r²SCAN run on amorphous In-Ga oxide (In:Ga = 3:1), In atom (bonded to 5 O; to 6 O without the defect; 3.83 Å from the defect) at interstitial H (charge +1; as a hydroxyl; nearest metals Ga at 2.2 Å, In at 2.6 Å, In at 3.0 Å, Ga at 3.1 Å and In at 3.2 Å) (remark: not checked against measurements; a learned potential made the glass; without the cell's charged background, about 0.2 eV higher per unit of positive charge; with the core hole its sign may differ) finished: initial-state In 1s core-level binding energy shift relative to the In average in the defect-free film = 0.44 eV, initial-state contribution to the In 1s binding energy shift, referenced to the same atom with no defect present = 0.41 eV
r²SCAN run on amorphous In-Zn oxide (In:Zn = 1:1), In atom (bonded to 6 O; 3.66 Å from the defect) at an O vacancy holding one H (charge -1; as H on metal; the missing O was bonded to 1 In and 2 Zn; nearest metals Zn at 1.7 Å, In at 1.9 Å, Zn at 2.0 Å, Zn at 3.1 Å and Zn at 3.4 Å) (remark: not checked against measurements; a learned potential made the glass; it may ionize in a larger cell; metals trap two of the electrons, and in HSE06 such forms are almost never as stable as charge +1; without the cell's charged background, about 0.2 eV higher per unit of positive charge; with the core hole its sign may differ) finished: initial-state In 1s core-level binding energy shift relative to the In average in the defect-free film = -0.03 eV, initial-state contribution to the In 1s binding energy shift, referenced to the same atom with no defect present = -0.01 eV
r²SCAN run on indium zinc oxide (amorphous, 2 In per 1 Zn), In atom (bonded to 5 O; 2.69 Å from the defect) at interstitial H (charge -1; as a hydroxyl; nearest metals In at 2.4 Å, In at 2.7 Å, In at 2.7 Å, In at 3.3 Å and In at 3.4 Å) (remark: not checked against measurements; a learned potential made the glass; it may ionize in a larger cell; metals trap two of the electrons, and in HSE06 such forms are almost never as stable as charge +1; without the cell's charged background, about 0.2 eV higher per unit of positive charge; with the core hole its sign may differ) finished: initial-state In 1s core-level binding energy shift relative to the In average in the defect-free film = 0.16 eV, initial-state contribution to the In 1s binding energy shift, referenced to the same atom with no defect present = 0.44 eV